gas-phase protolysis TiCpCl3 + CH3OH → Ti(CH3O)CpCl2 + HCl | ωB97M-V//ωB97X-D3(BJ) (remark: this method missed its lab check on transition metals' reaction enthalpies) | ΔG of reaction at 100 °C and 1 bar 10.7 kJ mol⁻¹ | ΔG of reaction at 200 °C and 1 bar 14.3 kJ mol⁻¹ | ΔG of reaction at 300 °C and 1 bar 17.8 kJ mol⁻¹ | ΔG of reaction at 400 °C and 1 bar 21.4 kJ mol⁻¹